Simulation summary

ordered W0.8Mo0.2C in Cm, neutral v_C defect (site 4 of 5), 30-atom cell, from the pure elements / PBEsol / ΔEf: 2.8 eV